First-principles data

compound & space group & system & theory & result \\
\hline
double perovskite strontium nickel molybdate & I4/m & at 600 K & r2SCAN+U & median heat-carrier MFP 1.1 nm; thermal-conductivity-weighted median phonon group velocity 2.4 km s⁻¹; median τ$_{ph}$ (heat carriers) 0.56 ps \\
triclinic calcium manganese pyrophosphate & P-1 & at 300 K & r2SCAN+U & frequency below which phonons contribute 50% of κ$_{L}$ 69 cm-1; frequency below which phonons contribute 90% of κ$_{L}$ 240 cm-1 \\